Simulation summary

According to vdW-DF-C09, Zn substituting for Ni in MgScNi4 in F-43m (1 in 16) (remark: doubtful: it includes the strain energy of another functional's geometry) has a substitution energy of -0.01 eV.

At the mBEEF level, a 2D sheet of SnPt₂Se₆ in No. 162 (2 layers) shows an ionization energy of 6.09 eV.